Formula, Case, Theory, Remark, Result
subsurface interstitial H under the Si/Ti-terminated C54-TiSi2(131) surface, "axes a < b < c, the most weakly bound atom of an adsorbed layer of 9.5 H atoms/nm² (7 per cell), with the others left on the surface, most stable site up to 2.15 Å deep", rev-vdW-DF2, -, H height above the topmost atoms of the clean surface -1.16 Å; H–Si nearest-neighbour distance 1.74 Å; H–Ti nearest-neighbour distance 1.86 Å; shortest distance from this hydrogen atom to another hydrogen atom of the layer 2.99 Å; net charge on hydrogen (Bader partitioning) -0.56 e
H absorbed interstitially below the ferromagnetic Co(0001) surface, "H coverage 14.7 atoms/nm² (7 per cell), most weakly bound atom at its most stable site 2.15–4.3 Å below the surface, the rest staying adsorbed", rev-vdW-DF2, -, H height above the topmost atoms of the clean surface -2.96 Å; H–Co nearest-neighbour distance 1.78 Å; shortest distance from this hydrogen atom to another hydrogen atom of the layer 4.24 Å; net charge on hydrogen (Bader partitioning) -0.24 e; Δm of the slab -2.4 μ_B
adatom of hydrogen on the CoSi2(110) surface terminated by a mixed cobalt–silicon layer, "H coverage 9.9 atoms/nm² (8 per cell), most weakly bound adatom at its most stable site, the rest staying adsorbed", rev-vdW-DF2, "metastable, as a structure with another adatom moved lies lower", H height above the topmost atoms of the clean surface 1.09 Å; H–Co nearest-neighbour distance 1.67 Å; H–Si nearest-neighbour distance 1.68 Å; shortest distance from this hydrogen atom to another hydrogen atom of the layer 2.31 Å; net charge on hydrogen (Bader partitioning) -0.44 e
the transition state for diffusion of H into the Al-terminated γ-TiAl(110) surface, "indices of the four-atom cell, the most weakly bound atom of an adsorbed layer of 10.2 H atoms/nm² (7 per cell), with the others left on the surface, between its most stable site on the surface and that up to 2.15 Å deep", rev-vdW-DF2, -, H height above the topmost atoms of the clean surface -1.25 Å; H–Al nearest-neighbour distance 1.76 Å; H–Ti nearest-neighbour distance 1.79 Å; distance between H and its nearest H neighbour 1.93 Å; shortest distance from this hydrogen atom to another hydrogen atom of the layer 1.93 Å; net charge on hydrogen (Bader partitioning) -0.97 e
H_Ni substitutional defect 4.4 Å beneath the Ni-terminated (100) surface of δ-Ni2Si, "cell axes b < a < c, H displaced to one side of the vacancy, counting the cost of forming it", rev-vdW-DF2, -, H height above the topmost atoms of the clean surface -3.34 Å; H displacement from the ideal lattice site 1.15 Å; H–Ni nearest-neighbour distance 1.62 Å; net charge on hydrogen (Bader partitioning) -0.15 e; maximum displacement of the host atoms 0.13 Å